First-principles data

When Ce2GdRu2 intermetallic (space group C2/c) is calculated with DFT-r2SCAN, the per-atom electron population of the occupied Gd(4f) states is 7.0, the barycentre of the filled part of the Gd 4f band referenced to the Fermi energy is -5.53 eV, the per-atom electron population of the occupied Ru(4d) states is 7.2 and the barycentre of the filled part of the Ru 4d band referenced to the Fermi energy is -2.57 eV.
When the calcium europium telluride CaEu2Te3 (space group P-3m1) is calculated with r²SCAN+rVV10, the magnetisation μ0M is 0.81 T and the degree of spin polarisation at the Fermi energy is 100 %.
We ran DFT-r2SCAN on florenskyite (TiFeP) and found that its principal component of the electric field gradient at the titanium site is -1.18 ×10²¹ V/m², its asymmetry parameter of the electric field gradient at Ti is 0.72, its size of the Ti NMR quadrupolar coupling CQ is 7.08 MHz, its highest ν_NQR(Ti) is 1.43 MHz, its principal component of the electric field gradient at the iron site is 0.76 ×10²¹ V/m² and its asymmetry parameter of the electric field gradient at Fe is 0.68.
We ran r²SCAN+rVV10 shifted to the HSE06 gap on KLiICl (space group P3m1) and found that its direct optical absorption onset E_onset at 1 μm⁻¹ is 5.59 eV, its theoretical blueshift of the absorption onset from the bandgap is 0.02 eV, its direct optical absorption onset E_onset at 10 μm⁻¹ is 6.19 eV, its coefficient of direct absorption for 589 nm light is 0.00 per μm and its limiting efficiency of a 0.5-micrometre-thick solar cell based on the direct absorption spectrum is 0.0 %.
We ran r²SCAN shifted to the HSE06 gap on ferroelectric lithium niobate (space group R3c) and found that its refractive index for 589 nm light polarised normal to the c axis is 2.26 and its refractive index for 589 nm light polarised parallel to the c-axis is 2.16. In the lab, it shows a refractive index of 2.3 (single crystal, at 632.8 nm, in the basal plane) and a refractive index of 2.2 (at 550 nm, along c, 300 K).
When LiCm2OsO6 (space group P21/c) is calculated with DFT-r2SCAN, the Cm 6d PDOS per atom integrated over occupied states is 1.2, the center of gravity of occupied Cm 6d states relative to the valence band edge Ev is -4.29 eV, the Cm 5f PDOS per atom integrated over occupied states is 7.1, the center of gravity of occupied Cm 5f states relative to the valence band edge Ev is -1.71 eV, the per-atom electron population of the occupied Os(5d) states is 5.3 and the band center ε_5d − E_VBM of occupied Os states is -4.51 eV.
We ran r²SCAN+rVV10 on C28H24N2O2S (space group C2) and found that its second-order elastic constant C46 is 0.9 GPa.
We ran DFT-HSE06 on CsH2PO2 (space group Pnma) and found that its theoretical smallest valence-to-conduction band separation at the same k-point is 6.84 eV and its theoretical band gap including spin-orbit coupling is 6.74 eV.